Computed values

When monoclinic ordered Mg0.125Zn0.875O (space group Cm, monoclinic) (ε_biax = +1.6% in the (100) plane) is calculated with mBJ, the mean electron mass is 0.35 electron masses.
When cubic CoRh2S4 (space group Fd-3m, cubic) is calculated with PET-OMat-S (machine-learned potential), the volume is 16.1 Å³ per atom.
When TiFe2Zn (space group P4/mmm) is calculated with SevenNet-0 (machine-learned potential) (remark: doubtful: it relaxed to a cell whose proportions differ from the given one's by over 8%), the elastic constant C44 is 69.41 GPa and the Poisson's ratio (Hill average) is 0.360.
When orthorhombic La2NiSb (space group Pnma, orthorhombic) is calculated with PBEsol+DMFT, the largest lasting moment of a d shell in the paramagnet is 0.063 μB, the largest instantaneous moment of a d shell is 1.024 μB and the mass enhancement of the quasiparticles is 1.090.
When tetragonal ErMoO4 (space group I41/amd, tetragonal) is calculated with GGA-PBEsol, the density of states within about 0.4 eV of the Fermi level is 1.341 states/eV per atom, the spin polarisation near the Fermi level is -67.41 % and the largest spin moment on one atom is 2.432 μB.
We ran r²SCAN on tetragonal TaMnAl2 (space group P4/mmm, tetragonal) (remark: doubtful: it relaxed to a cell whose proportions differ from the given one's by over 8%) and found that its net moment is 0.77 μB per atom.
When InMnVF6 (space group P312) is calculated with PBEsol+U, the largest spin moment on one atom is 4.673 μB.
We ran r²SCAN on KNa2Bi (space group Pmmn) (remark: doubtful) and found that its hole mass (harmonic mean over directions) is 0.154 m_e.
When tetragonal Mn7Pd9 (space group I4/mmm, tetragonal) (at 3 GPa) is calculated with r²SCAN (remark: not the ground state), the lattice constant a is 8.309 Å, the lattice constant c is 6.838 Å, the density is 9.444 g/cm³, the mean distance to the nearest neighbour is 2.639 Å, the shortest distance from Pd to its first shell of neighbours is 2.610 Å and the longest distance from Pd to its first shell of neighbours is 3.196 Å.
When trigonal Cs2MoI3Br3 (space group P-3m1, trigonal) (ε_biax = -1% in the (0001) plane) is calculated with GGA-PBEsol, the calculated band gap is 0.00 eV.
We ran r²SCAN on tetragonal SnSi2 (space group I4/mmm, tetragonal) and found that its energy of formation is 0.56 eV per atom.
We ran r²SCAN on monoclinic HfTi2Se6 (space group C2/m, monoclinic) and found that its energy of formation is -1.10 eV per atom.
We ran CHGNet 0.3.0 (machine-learned potential) on CrFe3Te4 (space group P-43m) (-3% biaxial strain in the (001) plane, other dimensions held) and found that its energy relative to the unstrained cell is 12.33 meV/atom and its mean in-plane stress, positive in tension is -2.976 GPa.
We ran r²SCAN on rhombohedral Cd3Zn5Se4Te4 (space group R3m, rhombohedral) and found that its calculated band gap is 0.49 eV.
When triclinic BaSc2Te4O12 (space group P-1, triclinic) is calculated with MACE-MPA-0 (machine-learned potential), the shear modulus (Hill average) is 16.20 GPa, the Young's modulus (Hill average) is 42.12 GPa, the Poisson's ratio (Hill average) is 0.300, the longitudinal speed of sound in a polycrystal is 3.523 km/s, the transverse speed of sound in a polycrystal is 1.884 km/s and the elastic Debye temperature is 240.0 K.
We ran r²SCAN on rhombohedral Cd7HgSeTe7 (space group R3m, rhombohedral) and found that its mean electron mass is 0.07 electron masses.